First-principles data

Within PET-OMat-S (machine-learned potential), intermetallic Ta10CuPd (P-1) is found to have a ΔEf of -0.02 eV atom⁻¹.
Within HSE06 hybrid DFT, a (001) film of Nb2W (about 10 Å thick, with Mo for the outermost Nb) is found to have a computed band gap of 0.00 eV.
Ta2CSeTe (P3m1) was studied in rev-vdW-DF2, where its volume equals 18.4 A^3/atom.
Within PET-OMat-S (machine-learned potential), barium iron silicide (BaFe2Si2) (I4/mmm) (remark: without LO-TO splitting) is found to have a highest optical phonon frequency at Γ of 404 1/cm.
Within SevenNet-l3i5 (machine-learned potential), the (100) face of barium iron selenide (BaFe2Se4) (I4/m) (11.5 Å slab) is found to have an E_surf of 0.07 J/m^2.
an intermetallic NiAgCu4Al2(11-20) slab (R3m) (4.1 Å slab) was studied in r2SCAN+rVV10 (remark: doubtful: it includes the strain energy of another functional's geometry), where its E_surf equals 1.66 J/m^2.
A neutral Np vacancy defect in neptunium diarsenide (NpAs2) (P4/nmm) (24-atom supercell) was studied in AM05, where its mean density of states in a window of roughly ±0.4 eV centred on EF equals 1.869 states/eV per atom, its spin polarization around the Fermi energy equals 67.95 % and its largest single-site spin moment (m_max) equals 2.833 Bohr magnetons.
Within TPSS, HgAlBSnO6 (R3) (remark: doubtful: it includes the strain energy of another functional's geometry) is found to have an excess enthalpy over a mechanical mixture of R-3 HgB2SnO6 and R-3 HgAl2SnO6 of 159.4 meV atom⁻¹.
Substitutional Sb on the Ge site (site 1 of 3) in SrGe2O5 (P-1) (1 out of 8) was studied in DFT-LDA (remark: doubtful: it includes the strain energy of another functional's geometry), where its substitution energy equals 2.12 eV.
The (10-10) surface of Sr2NiCu (P63/mmc) (10.8 Å film) was studied in r2SCAN+rVV10, where its mean density of states in a window of roughly ±0.2 eV centred on EF equals 0.575 states/eV per atom.
A (11-20) film of KScSe2 (about 14 Å thick (on the ordered crystal's own axes), with Ag for the outermost K) was studied in HSE06 hybrid DFT, where its CBM depth below vacuum equals 3.67 eV.
Sb substituting for As in YPdAs (P4/nmm) (1 in 8) was studied in DFT-LDA (remark: doubtful: it includes the strain energy of another functional's geometry), where its substitution energy equals 0.57 eV.
Within r2SCAN meta-GGA, a neutral Br-on-Os antisite in K2OsBr6 (Fm-3m) (36-atom cell, from the pure elements) (remark: doubtful: the cell's symmetry or starting geometry may have kept it from a lower structure) is found to have a defect formation energy of 3.55 eV.
Within r2SCAN meta-GGA, the (110) face of cerium disilicide (CeSi2) (I41/amd) (8.6 Å slab) is found to have a work function of 3.66 eV.
A (101) thin film of intermetallic Pt4Au (roughly 10 Å in thickness, corresponding to a {531} face of the cubic parent) was studied in HSE06 hybrid DFT, where its work function equals 5.20 eV.
a Hf4AlC2Se(11-20) slab (P-6m2) (8.3 Å slab) was studied in HSE06 hybrid DFT, where its mean density of states in a window of roughly ±0.2 eV centred on EF equals 0.379 states/eV per atom.